{"compound": "ordered In0.5Ga0.5As", "space_group": "Pmm2", "system": "Bi-on-As substitution (next to 3 Ga and 1 In), 1-in-12 replacement", "method": "PBEsol", "calculated occupied-unoccupied gap [eV]": 0.000}
{"compound": "STa2", "system": "vanadium-on-Ta substitution (13-fold site) in a sheet, 25% V-doped", "method": "r2SCAN+D3(BJ)-ATM", "remark": "doubtful", "vacuum work function [eV]": 4.54}
{"compound": "Bi2O9Si3", "space_group": "P6_3/m", "system": "Y-on-Bi substitution, 1-in-4 replacement", "method": "PBEsol", "ΔE_sub [eV]": -5.66}
{"compound": "Zr4PtAg", "space_group": "P4/mmm", "system": "(110) surface, 9.4 Å film", "method": "EAM (force field)", "E_surf [J/m2]": 1.43}